First-principles data

1. Hf₀.₅Zr₀.₅O₂ in space group Pca2₁ (No. 29), clamped to the polar phase's (101) plane at 0% biaxial strain, in its own lowest orientation, one quasi-random Hf16Zr16O64 cell: r2SCAN+rVV10 effective coordination number of Hf 6.8, mean bond length around Hf 2.133 angstrom, effective coordination number of Zr 6.8, mean bond length around Zr 2.145 angstrom, effective coordination number of O 3.4, mean bond length around O 2.138 angstrom